According to scalar-relativistic Hartree-Fock, an isolated pair of neutral F and Bi atoms (lowest electronic state found, relative to the separate atoms) (remark: not checked against measurements) has a pair potential V(r) at r = 0.6 Å of 663.0 eV, a pair potential V(r) at r = 0.7 Å of 389.7 eV and a pair potential V(r) at r = 0.8 Å of 239.6 eV. According to scalar-relativistic PBE0, a free pair of neutral helium and zirconium atoms (lowest electronic state found, relative to the separate atoms) (remark: not checked against measurements) has a pair potential V(r) at r = 0.3 Å of 725.4 eV, a pair potential V(r) at r = 0.35 Å of 523.1 eV, a pair potential V(r) at r = 0.4 Å of 383.6 eV, a pair potential V(r) at r = 0.45 Å of 284.0 eV, a pair potential V(r) at r = 0.5 Å of 212.5 eV and a pair potential V(r) at r = 0.6 Å of 123.3 eV. At the scalar-relativistic LDA level, a free pair of neutral cesium and rhenium atoms (lowest electronic state found, relative to the separate atoms) (remark: not checked against measurements) shows a pair potential V(r) at r = 0.9 Å of 503.5 eV, a pair potential V(r) at r = 1 Å of 319.4 eV and a pair potential V(r) at r = 1.1 Å of 205.5 eV. At the scalar-relativistic Hartree-Fock level, a free pair of neutral calcium and nickel atoms (lowest electronic state found, relative to the separate atoms) (remark: not checked against measurements) shows a pair potential V(r) at r = 1.8 Å of 5.775 eV and a pair potential V(r) at r = 2 Å of 3.789 eV. At the scalar-relativistic ωB97M-V level, an isolated pair of neutral Lu and Bi atoms (lowest electronic state found, relative to the separate atoms) (remark: not checked against measurements; lacks spin-orbit coupling, which matters here) shows a pair potential V(r) at r = 1.2 Å of 146.1 eV, a pair potential V(r) at r = 1.3 Å of 97.79 eV, a pair potential V(r) at r = 1.4 Å of 65.50 eV, a pair potential V(r) at r = 1.5 Å of 43.81 eV, a pair potential V(r) at r = 1.6 Å of 29.22 eV and a pair potential V(r) at r = 1.8 Å of 12.51 eV. According to scalar-relativistic ωB97M-V, an isolated pair of neutral O and Ar atoms (lowest electronic state found, relative to the separate atoms) (remark: not checked against measurements) has a pair potential V(r) at r = 2.4 Å of 0.176 eV, a pair potential V(r) at r = 2.6 Å of 0.060 eV and a pair potential V(r) at r = 2.8 Å of 0.012 eV. According to scalar-relativistic Hartree-Fock, a free pair of neutral carbon and iodine atoms (lowest electronic state found, relative to the separate atoms) (remark: not checked against measurements) has a pair potential V(r) at r = 0.2 Å of 6061.4 eV, a pair potential V(r) at r = 0.25 Å of 3768.4 eV, a pair potential V(r) at r = 0.3 Å of 2484.4 eV, a pair potential V(r) at r = 0.35 Å of 1730.9 eV, a pair potential V(r) at r = 0.4 Å of 1256.8 eV and a pair potential V(r) at r = 0.45 Å of 934.0 eV. According to scalar-relativistic Hartree-Fock, a free pair of neutral fluorine and lutetium atoms (lowest electronic state found, relative to the separate atoms) (remark: not checked against measurements) has a pair potential V(r) at r = 0.2 Å of 10037.8 eV, a pair potential V(r) at r = 0.25 Å of 6129.6 eV, a pair potential V(r) at r = 0.3 Å of 3971.3 eV, a pair potential V(r) at r = 0.35 Å of 2642.9 eV, a pair potential V(r) at r = 0.4 Å of 1810.1 eV and a pair potential V(r) at r = 0.45 Å of 1279.4 eV. According to scalar-relativistic PBE0, a free pair of neutral tellurium and tungsten atoms (lowest electronic state found, relative to the separate atoms) (remark: not checked against measurements) has a pair potential V(r) at r = 0.4 Å of 8352.2 eV, a pair potential V(r) at r = 0.45 Å of 5771.3 eV, a pair potential V(r) at r = 0.5 Å of 4120.5 eV, a pair potential V(r) at r = 0.6 Å of 2254.3 eV, a pair potential V(r) at r = 0.7 Å of 1289.6 eV and a pair potential V(r) at r = 0.8 Å of 761.5 eV. According to scalar-relativistic ωB97M-V, a free pair of neutral xenon and mercury atoms (lowest electronic state found, relative to the separate atoms) (remark: not checked against measurements) has a pair potential V(r) at r = 2.6 Å of 1.441 eV, a pair potential V(r) at r = 2.8 Å of 0.787 eV, a pair potential V(r) at r = 3 Å of 0.412 eV, a pair potential V(r) at r = 3.25 Å of 0.163 eV, a pair potential V(r) at r = 3.5 Å of 0.047 eV and a pair potential V(r) at r = 3.75 Å of -0.003 eV. According to scalar-relativistic PBE0, a free pair of neutral molybdenum and thallium atoms (lowest electronic state found, relative to the separate atoms) (remark: not checked against measurements) has a pair potential V(r) at r = 0.9 Å of 450.8 eV and a pair potential V(r) at r = 1 Å of 282.8 eV. According to scalar-relativistic ωB97M-V, a free pair of neutral silicon and zirconium atoms (lowest electronic state found, relative to the separate atoms) (remark: not checked against measurements) has a pair potential V(r) at r = 1.8 Å of 0.818 eV, a pair potential V(r) at r = 2 Å of -1.518 eV and a pair potential V(r) at r = 2.2 Å of -2.186 eV. According to scalar-relativistic CCSD(T), a free pair of neutral beryllium and silicon atoms (lowest electronic state found, relative to the separate atoms) (remark: not checked against measurements) has a pair potential V(r) at r = 0.25 Å of 931.2 eV, a pair potential V(r) at r = 0.3 Å of 660.8 eV, a pair potential V(r) at r = 0.35 Å of 476.4 eV, a pair potential V(r) at r = 0.4 Å of 347.3 eV, a pair potential V(r) at r = 0.45 Å of 256.2 eV and a pair potential V(r) at r = 0.5 Å of 191.7 eV. At the scalar-relativistic CCSD(T) level, a free pair of neutral phosphorus and krypton atoms (lowest electronic state found, relative to the separate atoms) (remark: not checked against measurements) shows a pair potential V(r) at r = 0.5 Å of 1111.1 eV, a pair potential V(r) at r = 0.6 Å of 623.4 eV, a pair potential V(r) at r = 0.7 Å of 377.2 eV, a pair potential V(r) at r = 0.8 Å of 245.4 eV, a pair potential V(r) at r = 0.9 Å of 167.1 eV and a pair potential V(r) at r = 1 Å of 114.8 eV. At the scalar-relativistic MP2 level, an isolated pair of neutral Li and I atoms (lowest electronic state found, relative to the separate atoms) (remark: not checked against measurements) shows a pair potential V(r) at r = 0.1 Å of 10567.8 eV, a pair potential V(r) at r = 0.15 Å of 5347.5 eV, a pair potential V(r) at r = 0.2 Å of 3179.4 eV, a pair potential V(r) at r = 0.25 Å of 2022.3 eV, a pair potential V(r) at r = 0.3 Å of 1341.9 eV and a pair potential V(r) at r = 0.35 Å of 929.6 eV. According to scalar-relativistic PBE0, a free pair of neutral manganese and krypton atoms (lowest electronic state found, relative to the separate atoms) (remark: not checked against measurements) has a pair potential V(r) at r = 3.25 Å of 0.132 eV, a pair potential V(r) at r = 3.5 Å of 0.063 eV and a pair potential V(r) at r = 3.75 Å of 0.025 eV. According to scalar-relativistic LDA, an isolated pair of neutral O and Xe atoms (lowest electronic state found, relative to the separate atoms) (remark: not checked against measurements) has a pair potential V(r) at r = 0.5 Å of 857.5 eV, a pair potential V(r) at r = 0.6 Å of 488.3 eV, a pair potential V(r) at r = 0.7 Å of 296.6 eV, a pair potential V(r) at r = 0.8 Å of 186.1 eV, a pair potential V(r) at r = 0.9 Å of 115.8 eV and a pair potential V(r) at r = 1 Å of 69.93 eV. According to scalar-relativistic LDA, a free pair of neutral hydrogen and lanthanum atoms (lowest electronic state found, relative to the separate atoms) (remark: not checked against measurements) has a pair potential V(r) at r = 1.2 Å of 3.404 eV, a pair potential V(r) at r = 1.3 Å of 1.122 eV, a pair potential V(r) at r = 1.4 Å of -0.438 eV, a pair potential V(r) at r = 1.5 Å of -1.504 eV and a pair potential V(r) at r = 1.6 Å of -2.222 eV. At the scalar-relativistic r²SCAN level, a free pair of neutral bromine and krypton atoms (lowest electronic state found, relative to the separate atoms) (remark: not checked against measurements) shows a pair potential V(r) at r = 0.3 Å of 8097.2 eV, a pair potential V(r) at r = 0.35 Å of 5472.2 eV, a pair potential V(r) at r = 0.4 Å of 3807.0 eV, a pair potential V(r) at r = 0.45 Å of 2719.8 eV, a pair potential V(r) at r = 0.5 Å of 2013.9 eV and a pair potential V(r) at r = 0.6 Å of 1122.6 eV. At the scalar-relativistic LDA level, a free pair of neutral hydrogen and lead atoms (lowest electronic state found, relative to the separate atoms) (remark: not checked against measurements) shows a pair potential V(r) at r = 0.07 Å of 8794.2 eV, a pair potential V(r) at r = 0.1 Å of 5001.9 eV, a pair potential V(r) at r = 0.125 Å of 3409.9 eV, a pair potential V(r) at r = 0.15 Å of 2428.5 eV, a pair potential V(r) at r = 0.2 Å of 1353.5 eV and a pair potential V(r) at r = 0.25 Å of 837.6 eV. At the scalar-relativistic PBE0 level, a free pair of neutral helium and scandium atoms (lowest electronic state found, relative to the separate atoms) (remark: not checked against measurements) shows a pair potential V(r) at r = 1.2 Å of 6.937 eV, a pair potential V(r) at r = 1.3 Å of 4.585 eV, a pair potential V(r) at r = 1.4 Å of 3.053 eV, a pair potential V(r) at r = 1.5 Å of 2.072 eV, a pair potential V(r) at r = 1.6 Å of 1.451 eV and a pair potential V(r) at r = 1.8 Å of 0.815 eV. At the scalar-relativistic LDA level, a free pair of neutral magnesium and hafnium atoms (lowest electronic state found, relative to the separate atoms) (remark: not checked against measurements) shows a pair potential V(r) at r = 0.25 Å of 8220.5 eV, a pair potential V(r) at r = 0.3 Å of 5227.2 eV, a pair potential V(r) at r = 0.35 Å of 3465.9 eV, a pair potential V(r) at r = 0.4 Å of 2397.3 eV, a pair potential V(r) at r = 0.45 Å of 1710.6 eV and a pair potential V(r) at r = 0.5 Å of 1242.3 eV. At the scalar-relativistic MP2 level, an isolated pair of neutral N and Ca atoms (lowest electronic state found, relative to the separate atoms) (remark: not checked against measurements) shows a pair potential V(r) at r = 0.35 Å of 922.4 eV, a pair potential V(r) at r = 0.4 Å of 669.3 eV, a pair potential V(r) at r = 0.45 Å of 502.4 eV, a pair potential V(r) at r = 0.6 Å of 220.8 eV, a pair potential V(r) at r = 0.7 Å of 124.1 eV and a pair potential V(r) at r = 0.8 Å of 70.24 eV. At the scalar-relativistic LDA level, a free pair of neutral hydrogen and potassium atoms (lowest electronic state found, relative to the separate atoms) (remark: not checked against measurements) shows a pair potential V(r) at r = 0.6 Å of 42.05 eV, a pair potential V(r) at r = 0.7 Å of 26.16 eV, a pair potential V(r) at r = 0.8 Å of 17.10 eV, a pair potential V(r) at r = 0.9 Å of 11.54 eV, a pair potential V(r) at r = 1 Å of 7.736 eV and a pair potential V(r) at r = 1.1 Å of 5.095 eV.